Simulation summary

formula; system; theory; zero-point correction to the adsorption energy before reaction [eV]; zero-point correction to the reaction energy (from the separated reactants to the product) [eV]
clean GaSb(110); "reaction In(CH3)3(g) → In(CH3)2* + CH3* (dissociative adsorption; In(CH3)2 goes to the Sb atom and CH3 to the Ga atom) at two bonded surface atoms (bare Ga and bare Sb), 1.58 nm² cell"; r2SCAN+rVV10; 0.02; 0.06